Compound, Symmetry, Functional, Result
ZnCo(HPO3)2·5H2O, "P-1, no. 2", r2SCAN+U, elastic constant (C24) 0.9 GPa; elastic constant (C25) -4.7 GPa; elastic constant (C26) -0.8 GPa; elastic constant (C34) 3.3 GPa; elastic constant (C35) 0.5 GPa; elastic constant (C36) 2.0 GPa
ScAuSb2, Cm, r2SCAN, elastic constant (C46) -6.2 GPa
FeV3O8, "P-1, no. 2", r2SCAN+U, elastic constant (C11) 242 GPa; elastic constant (C12) 114 GPa; elastic constant (C13) 119 GPa; elastic constant (C22) 235 GPa; elastic constant (C23) 137 GPa; elastic constant (C33) 259 GPa
TaNiAu, "C2/m, no. 12", r2SCAN, elastic constant (C46) -22.1 GPa
Sr2Cu3, Cmcm, r2SCAN, elastic constant (C44) 21.6 GPa; elastic constant (C55) 23.1 GPa; elastic constant (C66) 23.1 GPa
MgAgAl3, "P21/m, no. 11", r2SCAN, elastic constant (C11) 114 GPa; elastic constant (C12) 31.0 GPa; elastic constant (C13) 57.4 GPa; elastic constant (C22) 128 GPa; elastic constant (C23) 65.4 GPa; elastic constant (C33) 120 GPa
Ba2Mg2MnF10, "C2/m, no. 12", r2SCAN+U, elastic constant (C11) 132 GPa; elastic constant (C12) 47.5 GPa; elastic constant (C13) 55.8 GPa; elastic constant (C22) 120 GPa; elastic constant (C23) 57.5 GPa; elastic constant (C33) 85.6 GPa
Fe6Al2B, "P-62m, no. 189", r2SCAN, elastic constant (C11) 232 GPa; elastic constant (C12) 106 GPa; elastic constant (C13) 117 GPa; elastic constant (C33) 232 GPa; elastic constant (C44) 98.7 GPa
Na2Cu5Si4O14, "P-1, no. 2", r2SCAN, elastic constant (C45) -18.9 GPa; elastic constant (C46) -2.7 GPa; elastic constant (C56) -4.7 GPa
magnesium niobate (MgNb2O6), "C2/m, no. 12", r2SCAN, elastic constant (C11) 197 GPa; elastic constant (C12) 79.9 GPa; elastic constant (C13) 80.0 GPa; elastic constant (C22) 260 GPa; elastic constant (C23) 65.4 GPa; elastic constant (C33) 154 GPa
MgMoPd6, P4/mmm, r2SCAN, elastic constant (C11) 261 GPa; elastic constant (C12) 140 GPa; elastic constant (C13) 135 GPa; elastic constant (C33) 246 GPa; elastic constant (C44) 102 GPa; elastic constant (C66) 110 GPa
La3NiIn11, "P4/mmm, no. 123", r2SCAN, elastic constant (C11) 103 GPa; elastic constant (C12) 38.2 GPa; elastic constant (C13) 37.4 GPa; elastic constant (C33) 103 GPa; elastic constant (C44) 26.2 GPa; elastic constant (C66) 36.8 GPa
BaF3, "R-3m, no. 166", r2SCAN, elastic constant (C11) 121 GPa; elastic constant (C12) 51.7 GPa; elastic constant (C13) 31.7 GPa; elastic constant (C33) 151 GPa; elastic constant (C44) 24.6 GPa; elastic constant (C14) 17.7 GPa
VCoPt2, "P4/mmm, no. 123", r2SCAN, elastic constant (C11) 333 GPa; elastic constant (C12) 186 GPa; elastic constant (C13) 145 GPa; elastic constant (C33) 348 GPa; elastic constant (C44) 148 GPa; elastic constant (C66) 190 GPa
Y2MgHfO6, "P21/c, no. 14", r2SCAN, elastic constant (C44) 108 GPa; elastic constant (C55) 81.5 GPa; elastic constant (C66) 81.6 GPa; elastic constant (C15) -3.0 GPa; elastic constant (C25) 9.7 GPa; elastic constant (C35) -14.4 GPa
ThAuSi, "P-6m2, no. 187", r2SCAN, elastic constant (C11) 241 GPa; elastic constant (C12) 106 GPa; elastic constant (C13) 82.9 GPa; elastic constant (C33) 165 GPa; elastic constant (C44) 69.6 GPa
Y4PtZn, "F-43m, no. 216", r2SCAN, elastic constant (C11) 104 GPa; elastic constant (C12) 41.4 GPa; elastic constant (C44) 25.3 GPa
KGe3TaO9, "P-6c2, no. 188", r2SCAN, elastic constant (C11) 112 GPa; elastic constant (C12) 21.2 GPa; elastic constant (C13) 55.0 GPa; elastic constant (C33) 178 GPa; elastic constant (C44) 30.8 GPa
TaRhTe4, Pmn21, r2SCAN+rVV10, elastic constant (C44) 4.9 GPa; elastic constant (C55) 18.9 GPa; elastic constant (C66) 36.6 GPa
Ba2DySbO6, Fm-3m, r2SCAN, elastic constant (C11) 291 GPa; elastic constant (C12) 74.7 GPa; elastic constant (C44) 76.9 GPa
Ca2AlCrO5, "Ima2, no. 46", r2SCAN+U, elastic constant (C44) 90.0 GPa; elastic constant (C55) 72.0 GPa; elastic constant (C66) 86.5 GPa
Sr16V12O39, "P1, no. 1", r2SCAN+U, elastic constant (C11) 283 GPa; elastic constant (C12) 88.5 GPa; elastic constant (C13) 84.8 GPa; elastic constant (C22) 273 GPa; elastic constant (C23) 85.6 GPa; elastic constant (C33) 255 GPa
Cu2Mo3Se4, "P-1, no. 2", r2SCAN, elastic constant (C24) 9.3 GPa; elastic constant (C25) 4.8 GPa; elastic constant (C26) 3.5 GPa; elastic constant (C34) 25.2 GPa; elastic constant (C35) 25.0 GPa; elastic constant (C36) 5.8 GPa
ZrIr2Zn, "P4/mmm, no. 123", r2SCAN, elastic constant (C11) 295 GPa; elastic constant (C12) 168 GPa; elastic constant (C13) 188 GPa; elastic constant (C33) 298 GPa; elastic constant (C44) 96.1 GPa; elastic constant (C66) 136 GPa
Ag3MnF6, "P21/c, no. 14", r2SCAN+U, elastic constant (C44) 13.9 GPa; elastic constant (C55) 13.9 GPa; elastic constant (C66) 10.6 GPa; elastic constant (C15) 3.7 GPa; elastic constant (C25) 1.1 GPa; elastic constant (C35) 12.2 GPa
Li4CrPaO6, "C2, no. 5", r2SCAN+U, elastic constant (C46) -27.3 GPa
Y2Ni2GeSi, P-6m2, r2SCAN, elastic constant (C11) 189 GPa; elastic constant (C12) 94.2 GPa; elastic constant (C13) 89.5 GPa; elastic constant (C33) 98.9 GPa; elastic constant (C44) 52.7 GPa
Y5Si2Sb2, "Cmce, no. 64", r2SCAN+rVV10, elastic constant (C11) 151 GPa; elastic constant (C12) 34.3 GPa; elastic constant (C13) 34.7 GPa; elastic constant (C22) 128 GPa; elastic constant (C23) 20.3 GPa; elastic constant (C33) 130 GPa
Y2NiRh, "Fm-3m, no. 225", r2SCAN, elastic constant (C11) 160 GPa; elastic constant (C12) 74.1 GPa; elastic constant (C44) 35.7 GPa
MgVO2, "Fd-3m, no. 227", r2SCAN+U, elastic constant (C11) 368 GPa; elastic constant (C12) 79.6 GPa; elastic constant (C44) 103 GPa
RbSbS2, P-1, r2SCAN+rVV10, elastic constant (C44) 9.7 GPa; elastic constant (C55) 11.4 GPa; elastic constant (C66) 11.3 GPa; elastic constant (C14) -0.8 GPa; elastic constant (C15) 1.8 GPa; elastic constant (C16) 2.7 GPa
Ta5Nb6Au, "Immm, no. 71", r2SCAN, elastic constant (C11) 243 GPa; elastic constant (C12) 155 GPa; elastic constant (C13) 156 GPa; elastic constant (C22) 259 GPa; elastic constant (C23) 159 GPa; elastic constant (C33) 268 GPa